{"compound": "non-crystalline InGaZnO4", "system": "O atom (neighbours Ga at 1.89 Å (which has 4 O), Zn at 1.98 Å (4 O), Zn at 2.07 Å (4 O), In at 2.24 Å (5 O); 3.23 Å from the defect) at an O vacancy (charge +2; the missing O was bonded to 1 In, 1 Ga and 1 Zn; nearest metals Zn at 2.0 Å, Ga at 2.3 Å, In at 2.5 Å, Ga at 3.1 Å and Ga at 3.3 Å)", "method": "r²SCAN with a full core hole", "remark": "such values missed their lab check; a learned potential made the glass", "O K-edge XAS onset shift vs. the same atom in the defect-free structure [eV]": 0.30, "shift of the intensity-weighted mean energy of the O K-edge absorption vs. the same atom with the defect absent [eV]": 0.02}
{"compound": "dissociative ionization of gaseous Si2H5Cl to SiH2Cl⁺ + SiH3 + 2e⁻ by electron impact", "system": "parent molecule: chlorodisilane", "method": "CCSD(T)//ωB97X-D3(BJ)", "remark": "not checked against measurements", "Eth (thermochemical, 0 K) [eV]": 11.10}
{"compound": "AgCl (100)", "system": "reaction Ag* + Cl* + NH3(g) → Ag vacancy + AgCl(NH3)(g) at a top Ag atom (originally bonded to 4 Cl), 1.81 nm² cell", "method": "ωB97M-V//r²SCAN+rVV10", "remark": "not checked against measurements; the whole slab distorted, so it may not be the real surface", "overall ΔE per removed atom [eV]": 1.84}
{"compound": "perovskite polymorph of CdTiO3", "system": "stress-free, space group Pna21, pseudocubic axes a ≤ b ≤ c", "method": "DFT-PBEsol", "remark": "not checked against measurements", "mean angle subtended at a shared anion by adjacent octahedral cations [deg]": 148.5, "maximum absolute deviation of the lattice angles α, β, γ from 90° [deg]": 1.4}
{"compound": "a-In–Ga–Zn–O with cation ratio In:Ga:Zn = 1:3:6", "system": "O atom (of a hydroxyl; neighbours Zn at 1.92 Å (which has 3 O), Zn at 2.04 Å (5 O); H at 0.990 Å; 0.99 Å from the defect) at an O vacancy holding two H (charge +2; as one H on metal and a hydroxyl; the missing O was bonded to 1 In, 1 Ga and 2 Zn; nearest metals Ga at 1.9 Å, Zn at 2.0 Å, Zn at 2.2 Å, In at 3.1 Å and Ga at 3.5 Å)", "method": "LAK ΔSCF on r²SCAN geometries", "remark": "a learned potential made the glass; without the cell's charged background, about 0.2 eV higher per unit of positive charge", "O 1s XPS binding energy shift vs. the mean over O atoms in the defect-free film [eV]": 1.14}
{"compound": "MgPd5P", "space_group": "P4/mmm", "system": "(110) top surface, current along [1-10], single crystal with fully diffuse surfaces", "method": "r²SCAN + a Boltzmann size-effect model", "remark": "not checked against measurements; its bulk resistivity comes from a calculation that missed its lab check", "ρ_film (5 nm, 295 K) [μΩ-cm]": 39.4, "ρ_film (10 nm, 295 K) [μΩ-cm]": 26.8, "ρ_film (20 nm, 295 K) [μΩ-cm]": 19.7}
{"compound": "a-In–Ga–Zn–O with cation ratio In:Ga:Zn = 2:1:1", "system": "O atom (bonded to 2 In, 1 Ga and 1 Zn; 3.87 Å from the defect) at an O vacancy holding one H (charge -1; as H on metal; the missing O was bonded to 2 In and 1 Ga; nearest metals Ga at 1.5 Å, In at 1.7 Å, In at 2.3 Å, Ga at 3.8 Å and In at 3.9 Å)", "method": "LAK on r²SCAN geometries", "remark": "such values missed their lab check; a learned potential made the glass; metals trap two of the electrons, and in HSE06 such forms are almost never as stable as charge +1", "C_Q(¹⁷O) [MHz]": 2.07}
{"compound": "the reaction Ir(CH2CHCHCH2)Cp(g) + 1/4 N2H4(g) → Ir(s) + CpH(g) + CH2CHCHCH2(g) + 1/4 N2(g)", "method": "CCSD(T) with measured sublimation enthalpies", "enthalpy of reaction at 298 K [eV]": -0.30}